When a Si2CN4(100) slab (space group Aea2) (13.8 Å thick film) is calculated with HSE06@PBE, the electron affinity χ is 2.35 eV. When a 4H-germanium(0001) slab (space group P63/mmc) (H-capped slab of thickness 6.6 Å) is calculated with HSEsol, the electron affinity χ is 3.62 eV. We ran DFT (PBEsol) on the (11-20) surface of ferroelectric LiNbO3 (space group R3c) (5.1 Å film) and found that its electron affinity χ is 2.80 eV. Measurements on LiNbO3 (R3c) find an electron affinity of 1.5 eV. When a 2D sheet of Sb2Se3 (diantimony triselenide) (space group Pnma) (1-layer-thick film) is calculated with HSE06@PBE, the electron affinity χ is 4.12 eV. In the lab, Sb2Se3 (Pnma) shows an electron affinity of 4.15 eV. When a (10-10) slab of CsICl2 (cesium dichloroiodate) (space group R-3m) (5.4 Å thick film) is calculated with HSE06@PBE, the electron affinity χ is 3.37 eV. When a sheet of BiSbTe3 (space group R3m) (3 layers) is calculated with HSE06@PBE (remark: doubtful), the electron affinity χ is 4.28 eV. When a (010) slab of SiO2 (silicon(IV) oxide) (space group Pna21) (10.7 Å thick film) is calculated with DFT (PBEsol), the electron affinity χ is 4.52 eV. In the lab, SiO2 (amorphous) shows an electron affinity of 0.9 eV (298 K). We ran HSE06 hybrid DFT on an ordered Mg0.5Cd0.5S(11-20) slab (space group P3m1) (8.2 Å thick film) and found that its electron affinity χ is 3.53 eV. We ran r2SCAN meta-GGA on a SnGeSb2Te5(010) slab (space group Cm) (6.1 Å thick film) and found that its electron affinity χ is 3.77 eV. When a 2D sheet of CrCl3 (chromic chloride) is calculated with DFT (PBE), the electron affinity χ is 4.64 eV. When a RbAuBr3(010) slab (space group C2/m) (14.9 Å thick film) is calculated with PBEsol+D3, the electron affinity χ is 5.43 eV. We ran DFT (PBE) on a SnGe2Te3(010) slab (space group Cm) (6.4 Å thick film) and found that its electron affinity χ is 4.21 eV. We ran r2SCAN meta-GGA on a ScGaZnO4(11-20) slab (space group R3m) (4.9 Å thick film) and found that its electron affinity χ is 2.94 eV. When a w-boron nitride(11-20) slab (space group P63mc) (6.4 Å thick film) is calculated with DFT-LDA, the electron affinity χ is 3.29 eV. In experiments on BN (cubic, F-43m), the electron affinity is -0.3 eV. We ran RPBE on a 2D sheet of SnBiSbTe4 (space group R3m) (1-layer-thick film) (remark: doubtful) and found that its electron affinity χ is 3.94 eV. We ran PBE+D3(BJ) on the (100) surface of SnSiO4 (space group Pmn21) (4.5 Å film) (remark: doubtful: the cell's symmetry or starting geometry may have kept it from a lower structure) and found that its electron affinity χ is 6.89 eV. When a (110) slab of ZnSnSb2 (zinc tin antimonide) (space group I-42d) (9.0 Å thick film) is calculated with DFT (PBE), the electron affinity χ is 4.41 eV. We ran LAK on the (110) surface of TiSiO4 (space group Imm2) (4.9 Å film) and found that its electron affinity χ is 5.65 eV. We ran DFT-LDA on a (11-20) slab of MgSiN2 (magnesium silicon nitride) (space group P3m1) (10.8 Å thick film) and found that its electron affinity χ is 3.18 eV. We ran DFT (PBE) on a m-hafnium(IV) oxide(010) slab (5.2 Å thick film) and found that its electron affinity χ is 1.41 eV. Experimentally, HfO2 (phase not stated) has an electron affinity of 2.7 eV. We ran DFT (PBE) on a PbAs2O6(11-20) slab (space group P-31m) (5.0 Å thick film) and found that its electron affinity χ is 3.55 eV. We ran DFT (PBE) on the (110) surface of Ba2CaMoO6 (space group Fm-3m) (6.0 Å film) and found that its electron affinity χ is 2.22 eV. When an In2Al2N3P(010) slab (space group Cm) (8.8 Å thick film) is calculated with PBE+D3(BJ), the electron affinity χ is 4.39 eV. When a Ga2BAsSb2(100) slab (space group Imm2) (4.0 Å thick film) is calculated with DFT (PBEsol), the electron affinity χ is 3.95 eV.